Simulation summary

compound	system	method	remark	result
a-In–Ga–Zn–O with cation ratio In:Ga:Zn = 1:1:4	O atom (bonded to 1 In and 2 Zn; 3.31 Å from the defect) at interstitial H (charge -1; as a hydroxyl; nearest metals Ga at 2.5 Å, Zn at 2.7 Å, In at 2.8 Å, Ga at 3.4 Å and Zn at 3.6 Å)	r²SCAN	such values missed their lab check; a learned potential made the glass; metals trap two of the electrons, and in HSE06 such forms are almost never as stable as charge +1; includes a lasting rearrangement of the glass	C_Q (e²qQ/h) of ¹⁷O 4.08 MHz; EFG tensor asymmetry 0.31
a-In–Ga–Zn–O with cation ratio In:Ga:Zn = 3:1:1	In atom (bonded to 5 O; 3.17 Å from the defect) at an O vacancy (charge +2; the missing O was bonded to 3 In; nearest metals In at 2.1 Å, In at 2.2 Å, In at 2.3 Å, In at 3.2 Å and In at 3.3 Å)	HSE06 on r2SCAN geometries	such values missed their lab check, which had only other elements; a learned potential made the glass	¹¹⁵In quadrupolar coupling constant C_Q 207 MHz
HfCp(NMe2)3 adsorbed on α-cristobalite SiO2(101) with 4.9 Si-CH3 per nm²	molecularly adsorbed at 0.61 per nm²	r2SCAN+rVV10	-	closest-contact distance between adsorbate Hf and surface H atoms not bonded to each other 3.30 Å; maximum adsorption-induced Hf–C bond length change -0.041 Å; maximum adsorption-induced Hf–N bond length change 0.012 Å
Σ5 (310)[001] symmetric tilt coincidence-site-lattice boundary in CsCl-type RhAl with Cl occupying the Rh site	0.84 nm² per solute atom	RPBE	not checked against measurements	Rice-Wang change in work of separation per solute atom, solute at its most stable site on either fracture surface (negative if embrittling) -4.00 eV